Simulation summary

formula; space group; system; functional; remark; result; measured
CdZn3Se2Te2; No. 6; (010) biaxial strain, ε∥ = -3.6%, ε⊥ = 0; r²SCAN; -; computed smallest direct gap 1.190 eV; -
FeMnO3; No. 148; -; PBEsol; -; magnetic moment 0.20 μB/atom; -
Hg6SSe2Te3; Pm; -; PBEsol; without LO-TO splitting; highest zone-center phonon 235 cm-1; -
Sr2SnO4; Cmce; at 10 GPa; HSE06; without LO-TO splitting; highest zone-center phonon 860 cm-1; -
CdZn3Te2S2; Amm2; -; PBEsol; -; computed band gap 0.52 eV; -
TiW2; Fd-3m; -; r2SCAN+rVV10; -; "density of states within about 0.2 eV of the Fermi level 0.386 states/eV per atom; Drude plasma energy (mean over directions) 4.705 eV; resistivity times mean free path, ρλ (mean over directions) 15.62 10⁻¹⁶ Ω m²; energy relative to the P-3m1 structure 116.0 meV/atom"; -
SrLiZn; No. 129; -; r²SCAN; -; volume 27.6 Å³/atom; -
BaCu2AlS4; I-42m; -; optB86b-vdW; -; density of states within about 0.2 eV of the Fermi level 0.487 states/eV per atom; -
LaLu2Cu; P4mm; -; WC; -; volume 25.0 Å³/atom; -
Ti2Ag2InGa; P-6m2; -; HSE06; -; computed band gap 0.00 eV; -
CoTeI; No. 59; uniaxially strained by +2.4% along [100]; rVV10; -; lowest optical phonon at the zone centre (negative if imaginary) 51.26 cm⁻¹; -
B2 CoHf; No. 221; -; r²SCAN; -; "density of states within about 0.4 eV of the Fermi level 0.430 states/eV per atom; spin polarisation near the Fermi level 64.67 %; highest zone-centre vibration of the computed cell 187.9 cm⁻¹; largest spin moment on one atom 1.418 μB"; -
BaLa2O3; No. 164; -; r2SCAN-L; -; density of states within about 0.2 eV of the Fermi level 0.381 states/eV per atom; -
ordered Mg0.5Cd0.5S; No. 122; -; HSE06; -; computed band gap 3.25 eV; -
TiGaSi; Cmcm; at 9 GPa; HSE06; -; volume 14.0 Å³/atom; -
Ga3AlSbAs3; No. 38; -; mBEEF; -; volume 24.5 Å³/atom; -
ScSbS2; No. 1; -; PET-MAD-S 1.6 (machine-learned potential); doubtful; "shear modulus (Hill average) 13.74 GPa; Young's modulus (Hill average) 36.33 GPa; Poisson's ratio (Hill average) 0.322; longitudinal speed of sound in a polycrystal 3.721 km/s; transverse speed of sound in a polycrystal 1.907 km/s; elastic Debye temperature 216.4 K"; -
Y4NiCu3; No. 123; -; r2SCAN+rVV10; -; computed band gap 0.00 eV; -
NbCo4Al; F-43m; -; HSE06; without LO-TO splitting; highest zone-center phonon 398 cm-1; -
PdPt3As8; No. 148; -; PET-OMAD-S (machine-learned potential); -; "shear modulus (Hill average) 71.62 GPa; Young's modulus (Hill average) 182.7 GPa; highest zone-centre vibration of the computed cell 272.4 cm⁻¹; energy of mixing from PtAs2 and PdAs2 in the Pa-3 structure -0.933 meV/atom; Poisson's ratio (Hill average) 0.275; longitudinal speed of sound in a polycrystal 4.816 km/s"; -
IrAsTe; No. 31; (100) biaxial strain, ε∥ = +2%, ε⊥ = 0; SCAN+rVV10; -; computed band gap 0.00 eV; -
Mn3Mo; No. 71; (001) in-plane biaxial strain of -0.8%; PBEsol; -; "density of states within about 0.2 eV of the Fermi level 1.374 states/eV per atom; mean Fermi velocity 2.444 10⁵ m/s; spin polarisation near the Fermi level 47.46 %; largest spin moment on one atom 1.513 μB; energy relative to the unstrained cell 1.984 meV/atom; mean in-plane stress, positive in tension -3.027 GPa"; -
ordered Hf0.5Ti0.5O2; No. 11; -; PBEsol; -; "lattice constant a 6.174 Å; lattice constant b 3.850 Å; lattice constant c 9.294 Å; density 4.367 g/cm³; mean distance to the nearest neighbour 1.880 Å; β of the conventional cell 91.43 °"; Hf0.5Ti0.5O2 (Pbcn): density 7.21 g/cm³
AgAuSn; No. 216; -; AM05; -; lowest optical phonon at the zone centre (negative if imaginary) 118.3 cm⁻¹; -